The reaction C4H7O* → C3H7* + CO* at a full inhibitor layer of butanal (bound by butanal → C4H7O* + ½ H2; 5.4 per nm²) on bare Pt(111) (1.67 nm² cell) was studied in r2SCAN+rVV10 (remark: this method missed its lab check on layers' densities and losses; other bonds change too; the products may lie far above their lowest places; the reference surface relaxed to a lower form), where its reaction energy (to the adsorbed products) equals -0.08 eV.
The reaction Y(MeCp)3 → C18H20Y* + H* (by C-H scission; Y(MeCp)3 = tris(methylcyclopentadienyl)yttrium) on clean (110) surface of tungsten (supercell area of 1.13 nm²) was studied in r2SCAN+rVV10 (remark: not checked against measurements), where its reaction energy (from the separated reactants to the adsorbed products, with the surface annealed) equals -5.24 eV.